First-principles data

Task: estimate the r²SCAN result for Fe12As5 (space group No. 155).
Answer: nearest-neighbour bond length d(Fe–As) 2.34 angstrom and dNN(Fe–Fe) 2.45 angstrom

Q: What does r²SCAN give for TiPdAg2 (space group P4mm)?
A: The nearest-neighbour bond length d(Ti–Pd) is 2.69 angstrom, the nearest-neighbour bond length d(Pd–Ag) is 2.88 angstrom and the dNN(Ag–Ag) is 2.89 angstrom.